Calculated properties

a free-standing (101) film of 6 cation layers cut from tetragonal (P42/nmc) ZrO2, indexed on a 3.6 × 3.6 × 5.2 Å cell, bare, doped with 1 Ca for Zr and 1 O vacancy per 45 Å² cell, dopants in the middle layers | r2SCAN+rVV10 (remark: not checked against measurements; the doped film is only metastable; includes a rearrangement of a face) | solution energy per calcium atom from rock-salt CaO, releasing monoclinic ZrO2: 0.237 eV per Ca | absolute change on doping in the vacuum-level difference between the two faces: 0.29 eV